trigonal calcium magnesium telluride CaMgTe2(11-20) slab (space group P3m1, no. 156), thickness t = 7.1 Å by HSE → ionization potential 5.82 eV
8H-ZnS, neutral point defect V(S) (site 3 of 4), calculated in a cell of 48 atoms by GGA-PBEsol → computed widest gap near the Fermi level 1.997 eV, computed gap between filled and empty levels 1.997 eV [measured: undoped ZnS (8H, P63mc): band gap 3.83 eV]
4H-SnS2, two-dimensional structure, 1-layer slab by PBE+D3(BJ) → formation energy -0.45 eV/atom
monoclinic Zn3S2Se (space group Cm, no. 8), point defect P(Se) (site 2 of 2), 1 out of 6 by DFT-LDA (remark: doubtful: it includes the strain energy of another functional's geometry) → substitution energy 1.81 eV
tetragonal magnesium cadmium zinc oxide Mg2CdZnO4 (space group P4mm, no. 99), point defect Cl(O) (next to 1 Cd, 1 Mg and 4 Zn), 1 out of 16 by RPBE → computed gap between filled and empty levels 0.000 eV
hexagonal close-packed Pd(10-10) slab, thickness t = 7.1 Å by r²SCAN → density of states within about 0.4 eV of the Fermi level 1.671 states/eV per atom
monoclinic Ga5AlP3As3 (space group Pm, no. 6), point defect Si(As) (site 2 of 3), 1 out of 6 by PET-OMat-S (machine-learned potential) → substitution energy 1.36 eV
orthorhombic BiSbSe3(100) slab (space group Pnma, no. 62), thickness t = 17.4 Å by WC → ionization potential 5.27 eV